Computed values

compound	system	functional	remark	¹³C hyperfine tensor eigenvalue with the smallest absolute value [MHz]	intermediate-magnitude principal value of the ¹³C hyperfine tensor [MHz]	largest-magnitude principal component of the carbon-13 HFC tensor [MHz]	core-polarization correction to the ¹³C Fermi-contact hyperfine coupling [MHz]
4H-SiC	Vac_Si-F_i complex, 4H polytype, charge 0, spin 3/2, on the hexagonal site of Si, about Cs symmetry, nucleus: C with 3 Si at 1.83 to 1.84 Å, with the most spin, mean of 3 alike	HSE	a state with opposed spins is lower; not HSE06's ground state	12.5	12.7	79.2	-25.4